Simulation summary

At the DFT (PBEsol) level, silver replacing titanium (site 1 of 3) in Al8TaTi3 [Amm2, orthorhombic] (1 out of 9) shows a near-Fermi-level density of states (DOS, window half-width ≈ 0.4 eV) of 0.437 states/eV per atom.

According to DFT (PBEsol), cadmium replacing gallium in AlGa2 [P4/mmm, tetragonal] (1 out of 36) has a near-Fermi-level density of states (DOS, window half-width ≈ 0.4 eV) of 0.386 states/eV per atom.

At the r²SCAN+rVV10 level, ordered Ta0.25Nb0.75Mo [Pmmm, orthorhombic] shows a near-Fermi-level density of states (DOS, window half-width ≈ 0.4 eV) of 0.682 states/eV per atom.

According to r²SCAN+rVV10, Al8Ni6Zn [R-3, rhombohedral] (remark: doubtful) has a near-Fermi-level density of states (DOS, window half-width ≈ 0.4 eV) of 0.319 states/eV per atom.

According to HSE06 hybrid DFT, gallium replacing zinc in AgPd2Zn [P4/mmm, tetragonal] (12.5% Ga substitution) has a near-Fermi-level density of states (DOS, window half-width ≈ 0.4 eV) of 0.206 states/eV per atom.

According to r2SCAN meta-GGA, Ga substituting for Al in Ta4NiAl [P4/mcc] (1 in 4) has a near-Fermi-level density of states (DOS, window half-width ≈ 0.4 eV) of 0.677 states/eV per atom.

At the HSE06+D3(BJ) level, sulfur replacing selenium (site 3 of 4) in Mo3Se8Ta [Pmm2, orthorhombic] (1 out of 16) (remark: doubtful: the cells may differ in a second way, such as a distortion that only some of them made, so their differences needn't come from the stated change) shows a near-Fermi-level density of states (DOS, window half-width ≈ 0.4 eV) of 0.126 states/eV per atom.

According to SG4, cadmium replacing magnesium in half-Heusler MgNiSb (12.5% Cd substitution) has a near-Fermi-level density of states (DOS, window half-width ≈ 0.4 eV) of 0.459 states/eV per atom.

At the SCAN level, Ge2Hf2Mo [P4/mbm, tetragonal] shows a near-Fermi-level density of states (DOS, window half-width ≈ 0.4 eV) of 0.307 states/eV per atom.

At the HSE06 hybrid DFT level, a neutral vacancy on the scandium sublattice (9-fold site) in AuRh2Sc5 [Fmmm, orthorhombic] (32 atoms per supercell) shows a near-Fermi-level density of states (DOS, window half-width ≈ 0.4 eV) of 0.625 states/eV per atom.

At the DFT (PBEsol) level, a neutral vacancy on the magnesium sublattice (13-fold site) in Ag4Mg6Y [P-6m2, hexagonal] (33 atoms per supercell) shows a near-Fermi-level density of states (DOS, window half-width ≈ 0.4 eV) of 0.443 states/eV per atom.

According to HSE06 hybrid DFT, a neutral vacancy on the lanthanum sublattice in AuCu4La [F-43m, cubic] (24 atoms per supercell) has a near-Fermi-level density of states (DOS, window half-width ≈ 0.4 eV) of 0.390 states/eV per atom.